Simulation summary

| Formula | Symmetry | Theory | Total magnetic moment per atom [Bohr magnetons per atom] |
|---|---|---|---|
| K4Cr3O6Cl7 | C2/m | r2SCAN | 0.15 |
| zavaritskite (bismuth oxyfluoride) | - | vdW-DF-cx | 0.00 |